Computed values

PBEsol predicts that KLaSnRuO6 in F-43m has a net moment of 0.20 μB per atom. PET-OMAD-S (machine-learned potential) gives Cu2 Mg1 Te3 in P3m1 a volume of 27.1 Å³ per atom. PBE predicts that O6 Pb2 Sn1 Ti1 in P4/mmm (remark: doubtful) has a mean electron mass of 0.76 electron masses. MEAM (force field) gives 6H-SiC in P6₃mc ((0001) plane strained biaxially by +1.5%) an energy relative to the unstrained cell of 8.249 meV/atom and a mean in-plane stress, positive in tension of 8.341 GPa. PBE predicts that Ga1 Nb1 O4 in Cmmm ((001) plane strained biaxially by +0.5%) has a longest distance from O to its first shell of neighbours of 2.115 Å and a strain normal to the (001) plane of -0.249 %. PBEsol predicts that ScTaP2 in P-6m2 (P-6m2 order with 5% unlike pairs) has a volume of 17.0 Å³ per atom. PBEsol predicts that Mn1 Se1 Te1 in P2₁/c (+1.2% strain applied along the [001] axis) has a density of states within about 0.4 eV of the Fermi level of 0.671 states/eV per atom, a spin polarisation near the Fermi level of 8.67 %, a largest spin moment on one atom of 3.214 μB, an energy relative to the unstrained cell of 1.090 meV/atom and a uniaxial stress, positive in tension of 1.840 GPa. r²SCAN gives Ba1 O6 Sn1 Zr2 in I4̄2m (remark: doubtful) a mean electron mass of 0.54 electron masses.